Computed values

Q: What does r2SCAN+D4 give for LiOH·H2O [#8]?
A: The theoretical E_g^dir is 5.61 eV.

Task: estimate the DFT (r2SCAN) result for GaLiSiO4 [#82].
Answer: formation energy per atom -2.57 eV per atom

Task: estimate the r2SCAN+rVV10 result for Cs2ThUTe6 [Fm-3m].
Answer: volume 42.8 Å^3/atom

Q: What does hybrid DFT (HSE06) give for calcium carbide [#62]?
A: The theoretical band gap E_g is 3.58 eV.

Q: What does DFT (r2SCAN) give for Ni3Pd3In2Si [P-62m]?
A: The volume is 14.7 Å^3/atom.

Q: What does DFT (r2SCAN) give for Cu3K2P2 [#166]?
A: The formation energy per atom is -0.24 eV per atom.

Task: estimate the DFT (r2SCAN) result for LiSbS2 [#15].
Answer: theoretical E_g^dir 0.72 eV

Q: What does hybrid DFT (HSE06) give for CdBe4MgAs4 [#166]?
A: The formation energy per atom is -0.23 eV per atom.